Calculated properties

| formula | symmetry | system | functional | remark | surface formation energy [J m⁻²] |
|---|---|---|---|---|---|
| HfPbS3 | Pnma, orthorhombic | (103) facet | r²SCAN | - | 0.26 |
| RhZrGe | Pnma, orthorhombic | (210) facet | r²SCAN | - | 1.79 |
| Nb4Hf2Ba4O13 | I4/mmm, tetragonal | (001) facet | r²SCAN | - | 0.58 |
| BiHf4Zr3O16 | P1 | (-212) surface | r²SCAN | may be polar | 1.23 |
| Mn2Sc2O7 | Fd-3m | (111) surface | r²SCAN | may be polar | 1.60 |
| Hg9Au2PtPd6 | Cmmm, orthorhombic | (313) facet | r²SCAN | - | 0.70 |
| Ru2SrO4 | P21/m, monoclinic | (10-1) facet | r²SCAN | - | 1.11 |
| Bi3SbSe4S4 | Cm, monoclinic | (010) facet | r2SCAN+rVV10 | - | 0.53 |
| Ga4ZnPt4Si3 | P-43m, cubic | (110) facet | r²SCAN | - | 1.18 |
| CoRe3Si4 | R3, rhombohedral | (01-12) facet, without spin polarization | r²SCAN | - | 2.42 |
| ZrTaRu2SbTe | P-4m2 | (201) surface | r²SCAN | may be polar | 1.86 |
| CoLaGe | P4/nmm, tetragonal | (001) facet, without spin polarization | r²SCAN | - | 0.39 |
| Ga4WTiHf | I-4m2, tetragonal | (110) facet | r²SCAN | - | 1.84 |
| Ba13Au14Bi14 | R-3m | (0001) surface | r²SCAN | - | 0.43 |
| Sn2Sr6O | P21/c, monoclinic | (10-1) facet | r²SCAN | - | 0.51 |
| IrRh5Co6Ta4 | I-4m2, tetragonal | (110) facet | r²SCAN | - | 2.72 |
| Bi2Sr9Te6 | P21/c, monoclinic | (10-1) facet | r2SCAN+rVV10 | - | 0.48 |
| Mg13GeTe7Se7 | R3, rhombohedral | (41-50) facet | r²SCAN | - | 0.37 |
| Sr2LiSbTe | P63/mmc, hexagonal | (10-10) facet | r2SCAN+rVV10 | - | 0.60 |
| Pa4CuTl11F32 | Cm, monoclinic | (11-1) facet | r²SCAN | - | 0.16 |
| Ba24LiSb6I29 | Cm, monoclinic | (100) facet | r²SCAN | may be polar | 0.14 |
| SnCs4Se4 | P-43n, cubic | (110) facet | r2SCAN+rVV10 | - | 0.40 |
| CoGeSb | P21/c, monoclinic | (011) facet | r²SCAN | - | 0.93 |
| Sn2Ru8Fe2Ti5Si3 | C2/m, monoclinic | (42-1) facet, without spin polarization | r2SCAN+rVV10 | - | 2.76 |
| Ni9Zr8Si7 | Cm, monoclinic | (201) facet, without spin polarization | r²SCAN | - | 2.02 |
| Sn4Sc18N17 | P4/mmm, tetragonal | (001) facet | r2SCAN+rVV10 | - | 0.33 |
| ScCu2YS4 | Pm, monoclinic | (10-2) facet | r²SCAN | may be polar | 0.57 |
| Ba3SnO5 | P4/mmm | (100) surface | r2SCAN+rVV10 | - | 1.06 |
| Ni2ZrHf2 | C2/m, monoclinic | (001) facet, without spin polarization | r²SCAN | - | 1.87 |
| Ga2Hf6Y4N5 | C2/m, monoclinic | (001) facet | GGA-PBEsol | - | 1.28 |
| Th4Ge3Bi | Pmmm, orthorhombic | (001) facet | r2SCAN+rVV10 | - | 0.95 |
| Pt5TiSi | P4/mmm, tetragonal | (111) facet | r²SCAN | - | 2.03 |